Computed values

Crystal; Space group; System; Theory; Remark; Result; experiment
zinc hafnium oxide ZnHfO3; R3c, No. 161; fixed ZnGeO3 cell; DD-r2SCANH; -; calculated smallest direct gap 7.048 eV; -
Ag2ZnSiS4; I-4, No. 82; fixed Ag2ZnGeS4 cell; HISS; -; calculated smallest direct gap 3.504 eV; unstrained Ag2ZnSiS4 (monoclinic, Pc): band gap 3.28 eV (direct)
GaAl3P3Sb; P3m1, No. 156; -; HSE06; -; volume 22.5 Å³ per atom; -
intermetallic Ti2TaCu6; P6/mmm, No. 191; -; PBEsol; -; "elastic constant C33 307.9 GPa; elastic constant C44 51.44 GPa; Poisson's ratio (Hill average) 0.303; longitudinal speed of sound in a polycrystal 5.380 km/s; transverse speed of sound in a polycrystal 2.862 km/s; elastic Debye temperature 405.3 K"; -
Cs2PbClI3Br2; Fmm2, No. 42; -; PBEsol; doubtful: the cell and its end members may not have kept one structure; energy of mixing from Cs2PbClBr5 and Cs2PbClI5 in the I4mm structure 3.103 meV/atom; -
intermetallic Ca3Al; P4/mmm, No. 123; fixed Ca3Mg cell; r²SCAN; -; mean Fermi velocity 2.579 10⁵ m/s; -
LaPtGe2Sn; I4mm, No. 107; -; r²SCAN; -; density of states within about 0.2 eV of the Fermi level 0.268 states/eV per atom; -
Heusler ZrPd2In; -; -; PBEsol+DMFT; -; "largest lasting moment of a d shell in the paramagnet 0.023 μB; largest instantaneous moment of a d shell 0.757 μB; mass enhancement of the quasiparticles 1.016"; -
Li2Ga2Se3Te; C2; -1% biaxial strain in the (010) plane; PBEsol; -; volume 24.2 Å³ per atom; -
mercury zinc cadmium selenide HgZnCdSe3; Cc, No. 9; -1% [010] uniaxial strain; PET-OMat-S (machine-learned potential); without LO-TO splitting; top optical phonon 196 cm⁻¹; -
Bi2S2Te; C2/m; +0.75% uniaxial strain along [100]; r2SCAN+D3(BJ); without LO-TO splitting; top optical phonon 242 cm⁻¹; -
In3Al4P4Sb3; R3m, No. 160; -; PET-OMat-S (machine-learned potential); -; lowest optical phonon at the zone centre (negative if imaginary) 16.49 cm⁻¹; -
intermetallic Ca3Zn; P-6m2, No. 187; -; LDA (VWN); doubtful; mean Fermi velocity 2.381 10⁵ m/s; -
half-Heusler HfPtGe; F-43m, No. 216; -; LDA; -; mean electron mass 1.04 electron masses; -
ordered GaTe0.125Se0.875; P3m1, No. 156; -; B3LYP+SOC; -; calculated smallest direct gap 1.398 eV; -
titanium palladium germanide TiPdGe; P-62m, No. 189; -; HSEsol; -; calculated band gap 0.00 eV; -
actinium rhodium hydride AcRhH6; R-3m, No. 166; ε_biax = -3% in the (0001) plane; PET-OMat-S+D3(BJ) (machine-learned potential); -; volume 8.9 Å³ per atom; -
zirconium vanadium carbide ZrV3C4; Pm-3m, No. 221; -; PET-OMAD-S (machine-learned potential); -; "shear modulus (Hill average) 169.3 GPa; Young's modulus (Hill average) 421.1 GPa; elastic constant C11 554.8 GPa; elastic constant C12 132.5 GPa; elastic constant C44 146.1 GPa; Poisson's ratio (Hill average) 0.243"; -
Ga5AlP3As3; P3m1, No. 156; -; PET-MAD-S 1.6 (machine-learned potential); -; "lowest optical phonon at the zone centre (negative if imaginary) 43.35 cm⁻¹; mean lattice thermal conductivity at 300 K 25.52 W/(m K); lattice thermal conductivity across the c axis at 300 K 30.28 W/(m K); lattice thermal conductivity along the c axis at 300 K 15.99 W/(m K); mean lattice thermal conductivity at 300 K with a single isotope of each element 26.03 W/(m K)"; -
MgCd2SSe2; P3m1; -; MVS; -; mean electron mass 0.26 electron masses; -
intermetallic CaScZn4; Pmmm, No. 47; ε_biax = -2% in the (001) plane; r²SCAN; -; lowest optical phonon at the zone centre (negative if imaginary) 97.99 cm⁻¹; -
CaN2Cl2; C2/m, No. 12; +2.4% (001) biaxial strain, out-of-plane dimension fixed; G0W0+BSE; doubtful: the result may have an error that comes from the set-up or the analysis; binding energy of the lowest direct exciton 3.870 eV; -
intermetallic HfTiPt2W2; Imm2, No. 44; -; PET-OMat-S (machine-learned potential); without LO-TO splitting; top optical phonon 255 cm⁻¹; -
Cd2Mg2STe3; Amm2, No. 38; -; PET-MAD-S 1.6 (machine-learned potential); -; energy of formation -0.90 eV per atom; -
ordered W0.5Mo0.5Al; Pmmm, No. 47; -; PET-OMAD-S (machine-learned potential); -; lowest optical phonon at the zone centre (negative if imaginary) -81.60 cm⁻¹; -
CaNbNO2; I4cm, No. 108; -; PBEsol; -; calculated band gap 1.28 eV; CaNbNO2 (perovskite, Pnma): band gap 2.0 eV
potassium niobium sulfide KNbS3; Amm2, No. 38; -; SevenNet-0 (machine-learned potential); doubtful: it relaxed to a cell whose proportions differ from the given one's by over 8%; lowest optical phonon at the zone centre (negative if imaginary) 53.27 cm⁻¹; -
delafossite RhPdO2; -; -; r²SCAN; without LO-TO splitting; top optical phonon 676 cm⁻¹; highest zone-centre phonon 664 cm⁻¹ (delafossite, A1g, highest of Raman-active modes only, Raman scattering)
MgGaTlSe2Te2; C2, No. 5; -; LDA; -; volume 28.6 Å³ per atom; -
Ga3AlN2P2; Cm, No. 8; uniaxial [010] strain of +1.5%, laterally clamped; PBEsol; -; "energy relative to the unstrained cell 2.318 meV/atom; uniaxial stress, positive in tension 3.222 GPa"; -
cesium gold iodide Cs2AuI; Cmcm, No. 63; -; PET-MAD-S 1.6 (machine-learned potential); -; volume 49.2 Å³ per atom; -
vanadium boride VB3; C2/m, No. 12; -; PBEsol; -; energy of formation -0.57 eV per atom; -